Within HSE06 ΔSCF on r2SCAN geometries, the nearest metal to an H on metal at an O vacancy holding one H (charge +1) in a-InGaZnO (In:Ga:Zn = 1:2:1) (remark: not checked against measurements; a learned potential made the glass; some sites include a lasting rearrangement of the glass) is found to have a 1σ spread of the Ga 2p core-level binding-energy shift over 18 sites where that atom is Ga of 0.21 eV and a 1σ spread of the Zn 2p core-level binding-energy shift over 4 sites where that atom is Zn of 0.36 eV.

The metal atom (of those within 4 Å) whose 1s level changes most at interstitial H (charge +1) in amorphous Ga-Zn-O with Ga:Zn = 5:1 was studied in LAK ΔSCF on r2SCAN geometries (remark: not checked against measurements; a learned potential made the glass; some sites include a lasting rearrangement of the glass), where its 1σ spread of the Ga 2p core-level binding-energy shift over 22 sites where that atom is Ga equals 0.27 eV and its 1σ spread of the Zn 2p core-level binding-energy shift over 11 sites where that atom is Zn equals 0.53 eV.

Within LAK ΔSCF on r2SCAN geometries, a metal with a share of the trapped electrons at interstitial H (charge -1; with two electrons trapped on metals) in amorphous Ga-Zn-O with Ga:Zn = 1:2 (remark: not checked against measurements; a learned potential made the glass; some sites may ionize in a larger cell; some sites aren't minima in HSE06; most sites include a lasting rearrangement of the glass; most sites are probably less stable than at charge +1) is found to have a 1σ spread of the Ga 2p core-level binding-energy shift over 18 sites where that atom is Ga of 0.35 eV.

Within LAK ΔSCF on r2SCAN geometries, a metal with a share of the trapped electrons at interstitial H (charge -1; with two electrons trapped on metals) in a-InGaZnO (In:Ga:Zn = 1:4:1) (remark: not checked against measurements; a learned potential made the glass; some sites may ionize in a larger cell; most sites include a lasting rearrangement of the glass; most sites are probably less stable than at charge +1) is found to have a 1σ spread of the Ga 2p core-level binding-energy shift over 17 sites where that atom is Ga of 0.33 eV.

The metal atom (of those within 4 Å) whose 1s level changes most at an O vacancy (charge +2) in amorphous In-Ga-O with In:Ga = 1:5 was studied in HSE06 ΔSCF on r2SCAN geometries (remark: not checked against measurements; a learned potential made the glass; some sites include a lasting rearrangement of the glass), where its 1σ spread of the Ga 2p core-level binding-energy shift over 32 sites where that atom is Ga equals 0.49 eV.

A metal with a share of the trapped electrons at an O vacancy holding one H (charge -1; with two electrons trapped on metals) in amorphous Ga-Zn oxide (Ga:Zn = 1:5) was studied in HSE06 ΔSCF on r2SCAN geometries (remark: not checked against measurements; a learned potential made the glass; some sites may ionize in a larger cell; most sites are probably less stable than at charge +1), where its 1σ spread of the Ga 2p core-level binding-energy shift over 14 sites where that atom is Ga equals 0.25 eV.